formula	case	theory	remark	result
short-circuited Pd(001)/KNbO₃(001)/Pd(001) capacitor with a tetragonal P4mm film	17 cation planes thick, ending in NbO2, fcc Pd strained to fit the film, abrupt single-domain model	LDA on r2SCAN+rVV10 geometries	the same calculation in HSE06 missed its lab check; sensitive to the k-mesh; carriers spilled into the film in r2SCAN+rVV10, so barriers and fields reflect a pinned band edge, not the interface	electron barrier Φ_e at the interface with negative bound polarization charge -0.12 eV; electron Schottky barrier height with polarization pointing toward the interface -0.45 eV; E_F − E_V at the interface that the polarisation points away from 1.64 eV; p-type SBH (polarization into the interface) 1.97 eV
a shorted capacitor of polar (Pca21) Hf0.5Zr0.5O2 (001) between Mo(110) electrodes	8 cation planes thick, ordered alloy, bcc Mo strained to fit the film, abrupt single-domain model, polarization counted from cubic fluorite, with 1/2 N added for each outermost cation at its top interface, polarized toward the top interface	LDA on r2SCAN+rVV10 geometries	the same calculation in HSE06 missed its lab check	electron barrier Φ_e at the interface with negative bound polarization charge 1.35 eV; electron Schottky barrier height with polarization pointing toward the interface 1.30 eV; E_F − E_V at the interface that the polarisation points away from 2.65 eV; p-type SBH (polarization into the interface) 2.70 eV
short-circuited Pt(001)/PbTiO₃(001)/Pt(001) capacitor with a tetragonal P4mm film	17 cation planes thick, ending in PbO, fcc Pt strained to fit the film, abrupt single-domain model, with La in place of all the outermost cations at its top interface, polarized toward the top interface	PBEsol on r2SCAN+rVV10 geometries	the same calculation in HSE06 missed its lab check; carriers spilled into the film in r2SCAN+rVV10, so barriers and fields reflect a pinned band edge, not the interface	electron barrier Φ_e at the interface with negative bound polarization charge 0.93 eV; electron Schottky barrier height with polarization pointing toward the interface -0.41 eV; E_F − E_V at the interface that the polarisation points away from 0.68 eV; p-type SBH (polarization into the interface) 2.02 eV
HfO₂(100) thin-film capacitor (tetragonal P42/nmc phase, Mo(110) electrodes, short-circuited)	8 cation planes thick, clamped to the polar phase's lattice, pseudocubic indices, fourfold axis in the plane along the polar phase's long axis, bcc Mo strained to fit the film, abrupt single-domain model	RPBE on r2SCAN+rVV10 geometries	the same calculation in HSE06 missed its lab check	n-type Schottky barrier height Φ_Bn (mean of the two interfaces) 1.36 eV; Φ_Bp (mean of top and bottom interfaces) 3.30 eV